DFT results

With HSE06 hybrid DFT, we obtain for Tl2Au2ThTe4 (C2/m) a theoretical band gap of 0.83 eV.
With HSE06 hybrid DFT, we obtain for ThZrF8 (P-4) a theoretical band gap of 8.03 eV.
Calculations on AgBe3AlS5 (P31m) with DD-r²SCANH with spin-orbit coupling yield a theoretical band gap of 3.76 eV.
With HSE06 hybrid DFT, we obtain for CaZn₃O₄ (I4̄2m, no. 121) a theoretical band gap of 3.15 eV.